Calculated properties

B2GaN3 (Fmm2, no. 42) | r²SCAN+rVV10 | lattice constant b: 8.164 Å | lattice constant c: 4.697 Å | density: 3.608 g/cm³ | mean distance to the nearest neighbour: 1.517 Å
FeRu intermetallic (Pm-3m, no. 221), -1% biaxial strain in the (001) plane | r2SCAN | density of states within about 0.4 eV of the Fermi level: 0.928 states/eV per atom | largest spin moment on one atom: 2.917 μB
Hf3Bi intermetallic (P6_3/mmc, no. 194) | r2SCAN | volume: 22.3 Å³/atom
cubic barium ruthenium trioxide, +2% uniaxial strain along [111], other dimensions held | PBEsol | mean distance to the nearest neighbour: 2.161 Å | shortest distance from Ba to its first shell of neighbours: 2.808 Å | longest distance from Ba to its first shell of neighbours: 2.846 Å
delafossite AgN2Ta (R-3m, no. 166), -1% biaxial strain in the (0001) plane | mBJ | mean electron effective mass: 0.45 m_e
RuIr4Co3 (P2), +4.5% shear strain between [001] and [010] | PET-OMat-S (machine-learned potential) | energy relative to the unstrained cell: 14.09 meV/atom | shear stress: 7.582 GPa
Bi2InS9Sb3, sheet | PBEsol | calculated band gap: 0.82 eV
RuNiAl2 intermetallic (Pmn2_1, no. 31) | PBE | formation energy: -0.31 eV/atom
SrHfZn2 intermetallic (P4/mmm, no. 123), +2% uniaxial strain along [001], other dimensions held | SevenNet-0 (machine-learned potential) | energy relative to the unstrained cell: 1.920 meV/atom | uniaxial stress, positive in tension: 1.317 GPa
TiNbGe4 (Amm2), on the lattice of TiNbSi4 | PBEsol+SOC | density of states within about 0.2 eV of the Fermi level: 0.500 states/eV per atom
AlAs2Bi2Ga3 (Pm, no. 6), +2% biaxial strain in the (001) plane | r2SCAN | calculated band gap: 0.00 eV
AuPbO2 (gold lead oxide) (P6_3/mmc, no. 194), +1.6% uniaxial strain along [0001], other dimensions held | PBE | mean distance to the nearest neighbour: 2.119 Å | shortest distance from O to its first shell of neighbours: 2.006 Å | longest distance from O to its first shell of neighbours: 2.006 Å